Computed values

## Ba8V7O22 (barium vanadium oxide) (C2/m)
r2SCAN+U results
stiffness matrix element C46: -2.5 GPa

## CaSnSe3 (R-3)
r2SCAN+rVV10 results
stiffness matrix element C11: 86.0 GPa
stiffness matrix element C12: 47.0 GPa
stiffness matrix element C13: 36.7 GPa
stiffness matrix element C33: 71.4 GPa
stiffness matrix element C44: 21.0 GPa
stiffness matrix element C14: -1.3 GPa

## Cu2GaS3 (Imm2)
DFT (r2SCAN) results
stiffness matrix element C11: 136 GPa
stiffness matrix element C12: 46.2 GPa
stiffness matrix element C13: 75.9 GPa
stiffness matrix element C22: 139 GPa
stiffness matrix element C23: 70.8 GPa
stiffness matrix element C33: 112 GPa

## V3Mn4Si (vanadium manganese silicide) (R-3m)
DFT (r2SCAN) results
stiffness matrix element C11: 252 GPa
stiffness matrix element C12: 54.4 GPa
stiffness matrix element C13: 38.1 GPa
stiffness matrix element C33: 274 GPa
stiffness matrix element C44: 78.6 GPa
stiffness matrix element C14: -24.9 GPa

## intermetallic FeCo5Ga4 (P4/mmm)
DFT (r2SCAN) results
stiffness matrix element C11: 260 GPa
stiffness matrix element C12: 152 GPa
stiffness matrix element C13: 139 GPa
stiffness matrix element C33: 295 GPa
stiffness matrix element C44: 122 GPa
stiffness matrix element C66: 138 GPa

## Ba2P2O7 (P1)
DFT (r2SCAN) results
stiffness matrix element C24: -6.7 GPa
stiffness matrix element C25: 2.3 GPa
stiffness matrix element C26: 14.1 GPa
stiffness matrix element C34: -5.7 GPa
stiffness matrix element C35: -2.9 GPa
stiffness matrix element C36: -3.5 GPa

## La2AuSi (Amm2)
DFT (r2SCAN) results
stiffness matrix element C11: 93.9 GPa
stiffness matrix element C12: 55.4 GPa
stiffness matrix element C13: 38.9 GPa
stiffness matrix element C22: 106 GPa
stiffness matrix element C23: 50.5 GPa
stiffness matrix element C33: 94.8 GPa

## BiAsTe3 (P21/m)
r2SCAN+rVV10 results
stiffness matrix element C11: 43.1 GPa
stiffness matrix element C12: 15.8 GPa
stiffness matrix element C13: 22.4 GPa
stiffness matrix element C22: 66.7 GPa
stiffness matrix element C23: 19.3 GPa
stiffness matrix element C33: 46.3 GPa